Calculated properties

crystal	space group	method	average electronic contribution to the dielectric constant	isotropic average of the static dielectric tensor	mean polar optical phonon energy [meV]	average phonon energy [meV]
cristobalite-like GeSe2	I-42d	r²SCAN	6.90	9.8	22	20